## magnesium monoxide (MgO), Ge_Mg, charge 0, atom: Mg with 6 O at 2.01 to 2.11 Å, 4.3 Å from the defect
r²SCAN ΔSCF results
remark: such values missed their lab check, which had only other elements; the frozen core may make Mg's shifts 10 to 20% too large
Mg 2p core-level shift relative to the perfect crystal: -0.24 eV
initial-state term of ΔEB(Mg 2p) (defective minus perfect crystal): -0.15 eV
screening contribution to the Mg 2p binding-energy shift with respect to the pristine crystal: -0.09 eV

## indium gallium zinc oxide (InGaZnO4) (P2/m, monoclinic), Mg_Zn-V_Zn complex, Ga and Zn ordered in rows, charge -2, atom: Mg with 5 O at 1.96 to 2.08 Å, part of the defect
r²SCAN ΔSCF results
remark: such values missed their lab check, which had only other elements; the frozen core may make Mg's shifts 10 to 20% too large
Mg 2p XPS chemical shift vs. Mg on the Zn site (q = 0): -0.86 eV
initial-state term of ΔEB(Mg 2p) (reference: Mg on the Zn site, defect charge 0): -0.87 eV
Mg 2p XPS shift due to final-state effects (referenced to magnesium substituting for zinc in the 0 charge state): 0.01 eV